Calculated properties

an O vacancy with added N near the interface of amorphous HfO2 on amorphous In2O3, 0.0 Å into the amorphous HfO2 from interface 1; HISS (remark: one site in one model; the defect moves or rebonds away from this site; includes a wider rearrangement of the stack; its depth differs with its charge; the same calculation in HSE06 missed its lab check); trap energy ET − EV for the +5/+4 transition, with respect to the a-In2O3 valence band 1.61 eV